formula & space group & case & functional & remark & result \\
\hline
Ru2PtNi & P4mm & (110) surface, 7.6 Å film & WC & - & mean density of states in a window of roughly ±0.2 eV centred on E$_{F}$ 1.354 states/eV per atom \\
tetragonal BaPtSi$_{3}$(100) slab & I4mm & 6.6 Å thin film & PBE & - & mean density of states in a window of roughly ±0.2 eV centred on E$_{F}$ 0.491 states/eV per atom \\
hexagonal TiSSe & P6$_{3}$mc & sheet, number of layers: 3 & PBE+D3(BJ) & - & cleavage energy 0.52 J m⁻² \\
MoWTe4 & - & sheet & revPBE & doubtful: it includes the strain energy of another functional's geometry & alloy formation energy referenced to the corresponding MoTe$_{2}$ and WTe$_{2}$ sheets 0.011 meV per atom \\
monoclinic Ni$_{3}$In$_{2}$Sb$_{2}$(001) slab & C2/m & 9.9 Å thin film & PBEsol & - & mean density of states in a window of roughly ±0.2 eV centred on E$_{F}$ 0.452 states/eV per atom \\
rhombohedral ordered Mg$_{0.5}$Hg$_{0.5}$S$_{0.75}$Se$_{0.25}$(11$\bar{2}$0) slab & R3m & 10.5 Å thin film & PBE+D3(BJ) & - & ionisation energy 5.89 eV \\
trigonal ordered HgS$_{0.5}$Se$_{0.5}$(11$\bar{2}$0) slab & P3m1 & 4.3 Å thin film & PBE & - & electron affinity 3.97 eV \\
Mo4SSeTe6 & - & neutral Te vacancy (site 3 of 6) in a sheet, 24-atom cell & PBE & - & mean density of states in a window of roughly ±0.4 eV centred on E$_{F}$ 0.392 states/eV per atom \\
cubic ordered Mg$_{0.75}$Zn$_{0.25}$O & Pm$\bar{3}$m & - & MACE-MPA-0 (machine-learned potential) & - & bulk elastic modulus 157 GPa \\
monoclinic GaAlO$_{3}$ & - & magnesium-on-gallium substitution, 25% Mg-doped & PBE & - & a-axis length 12.29 Å; cell parameter along the b axis 2.997 Å; c lattice constant 5.793 Å; average bond length at the dopant site (4 nearest neighbors) 1.941 Å; per-atom volume change ΔV/V$_{0}$ 1.338 % \\
tetragonal Rb$_{2}$PdAgF$_{6}$ & I4/mmm & neutral fluorine vacancy, supercell of 30 atoms & rev-vdW-DF2 & - & mean density of states in a window of roughly ±0.4 eV centred on E$_{F}$ 0.224 states/eV per atom \\
tetragonal BaCdPF(100) slab & P4/nmm & 13.1 Å thin film & HSE06 & - & calculated smallest valence-to-conduction band gap at the same k-point 1.812 eV \\
rhombohedral magnesium indium selenide & R$\bar{3}$m & iron-on-magnesium substitution, site fraction 1/4 & rev-vdW-DF2 & doubtful & cell spin magnetic moment 4.075 μB \\
orthorhombic FeNiB(010) slab & Ima2 & 5.0 Å thin film & LDA & - & mean density of states in a window of roughly ±0.2 eV centred on E$_{F}$ 0.978 states/eV per atom; degree of spin polarisation around E$_{F}$ -53.76 %; highest spin magnetic moment among all atomic sites 2.722 μB \\
beta-silicon nitride & - & carbon-on-nitrogen substitution (site 1 of 2), site fraction 1/24 & r2SCAN+D3(BJ) & - & cell spin magnetic moment 1 μB; highest spin magnetic moment among all atomic sites 0.402 μB \\
trigonal HfNbS$_{4}$ & P$\bar{3}$m1 & - & PBE+D3(BJ) & - & formation energy per atom -1.38 eV/atom \\